Crystal; System; Theory; Remark; Areal density of contacts from the film's O to the electrode's Ru [per nm²]; Shortest length of contacts from the film's O to the electrode's Ru [Å]; Mean length of contacts from the film's O to the electrode's Ru [Å]; Areal density of contacts from the film's Zr to the electrode's Ru [per nm²]; Shortest length of contacts from the film's Zr to the electrode's Ru [Å]; Mean length of contacts from the film's Zr to the electrode's Ru [Å]
short-circuited Ru(0001)/Pca2_1-Hf0.5Zr0.5O2(111)/Ru(0001) heterostructure; 6 cation planes thick, ordered alloy, at +1% biaxial strain, hcp Ru strained to fit the film, abrupt single-domain model, polarization counted from cubic fluorite, at the interface that the polarization points toward; r2SCAN+rVV10; not checked against measurements; 6.5; 2.04; 2.08; 17.3; 2.94; 3.39